Calculated properties

When CS2 (Pbcn) (at 1.5 GPa) is calculated with HSE06+BSE, the binding energy of the lowest direct exciton is 1.750 eV.
We ran HSE06 hybrid DFT on Th₄N₂Sb₂SO (C222) and found that its calculated smallest direct gap is 0.778 eV and its median energy of the optical transitions is 3.807 eV.
When copper cadmium tin selenide (Pmm2) is calculated with PET-MAD-S 1.6 (machine-learned potential), the energy of formation is -0.4 eV/atom.
We ran HSE06 hybrid DFT on Pb₂ZnSnTe₄ (P2/m) (remark: doubtful: it includes the strain energy of another functional's geometry) and found that its energy of formation is -0.3 eV/atom.
We ran r2SCAN meta-GGA on AuIF₆ (R3̄) and found that its calculated smallest direct gap is 1.768 eV.
When MnCo₃ (P4/mmm) is calculated with MEAM (force field), the volume is 11 Å³/atom.
When NaAgZnSnS₄ (I4̄) is calculated with DD-r²SCANH, the calculated band gap is 2.4 eV.
When chalcopyrite silver aluminium sulfide (I4̄2d) ([110]–[001] shear strain: +1.5%) is calculated with HSE06 hybrid DFT, the calculated band gap is 3.2 eV. As measured, unstrained AgAlS2 (chalcopyrite, I-42d) has a band gap of 3.13 eV.
We ran EAM (force field) on Ta₂W₃ (R3̄m) (under uniaxial strain of -1.5% in the [0001] direction) and found that its volume is 16 Å³/atom.
We ran optB88-vdW on Sn₃Ge₇Pb₂ (Cm) and found that its calculated band gap is 0.0 eV.
When W₂Pd₃Pt₃ (C222) is calculated with r2SCAN meta-GGA, the volume is 15 Å³/atom.
When SrCaMo₂O₈ (I4̄) is calculated with HSE06 hybrid DFT, the calculated band gap is 5.0 eV.